aqueous oxidation of the Si-H bond of Si(SiH3)2F-H (a cluster model of silicon) by H2O2 with HF, 3 further explicit waters, etchant at 1 mol/L, its parts already together, one-step oxidation / LC-ωPBE-D3(BJ)/SMD//B3LYP-D4 (remark: this method missed its lab check) / Gibbs energy barrier at 25 °C (largest rise from the reactants or any minimum reached first): 120.5 kJ/mol / log10 of the Eyring rate per bond in s⁻¹ (25 °C, 1 mol/L of preassociated etchant): -8.3
surface reaction SiH3CH3_ad → SiH2CH3_ad + H_ad on Si-terminated MoSi2(112) (tetragonal phase) in the presence of 14.5 coadsorbed F per nm², 1.24 nm² cell / r²SCAN+rVV10//rev-vdW-DF2 (remark: the same calculation in rev-vdW-DF2 missed its lab check on clean surfaces' barriers; the layer has a lower arrangement that the search missed; the surface itself rearranges; the layer rearranges into a higher form than its reference, and a lower one may exist; may include a further rebuilding of the surface) / energy of the transition state relative to the gas-phase reactant: 0.50 eV
surface reaction CH3I_ads → CH3_ads + I_ads on Al3Sc(111), Al/Sc termination / harmonic transition-state theory on optB88-vdW//rev-vdW-DF2 (remark: the same calculation in rev-vdW-DF2 missed its lab check on barriers) / log10 of the forward rate constant in s⁻¹ (200 °C): 6.4 / log10 of the forward rate constant in s⁻¹ (300 °C): 7.5 / log10 of the forward rate constant in s⁻¹ (400 °C): 8.3 / log10 of the backward rate constant in s⁻¹ (300 °C, per site at unit coverages): -5.5 / log10 of the reaction probability per collision from the gas (300 °C): -0.9
gaseous Hf(CH2SiMe3)Cl3⁺, doublet, rearranged, cation of: trichloro(trimethylsilylmethyl)hafnium / ωB97X-D3(BJ) / zero-point energy: 3.829 eV
gaseous BaH2⁻, doublet, anion of: barium dihydride / ωB97X-D3(BJ) / Ba-H distance (center to ligand): 2.376 Å / H-Ba-H angle: 113 degrees
RuO2 (space group P42/mnm), neutral Ru vacancy (V_Ru), removed Ru referred to the pure element / r²SCAN+rVV10 on rescaled r²SCAN geometries (remark: not checked against measurements; run without spin, though r2SCAN would give the crystal moments) / formation energy: 3.97 eV
amorphous Al2O3, reaction Al-O + HF → Al-F + H-O of one molecule with one Al-O bond, at one 1.85 Å bond picked for a low transition state, with the attacked Al bonded to 5 O, and the leaving O to 3 Al at angles of 92° and 145° to the bond, with the molecule beside it, before it reacts / r²SCAN+rVV10 (remark: a learned potential made the glass) / distance from the attacked Al to the leaving O: 1.97 Å / distance from the attacked Al to the molecule's F: 2.88 Å / distance from the molecule's F to the transferred H: 1.05 Å / distance from the leaving O to the transferred H: 1.36 Å
4H-SiC, Mn incorporated on the Si sublattice (Mn_Si), 4H polytype, charge +1, spin 1, on the hexagonal site of Si, about C3v symmetry / DFT-HSE06 (remark: may be spin-contaminated) / net spin on all the C atoms: -0.86 electrons / net spin on all the Mn atoms: 2.76 electrons / net spin on all the Si atoms: 0.11 electrons